Computed values

Formula  Space group  Case  Theory  Substitution energy E_sub [eV]
O4Pd3Sr  Pm-3n, cubic  P_O, 1 in 16  DFT (r2SCAN)  3.01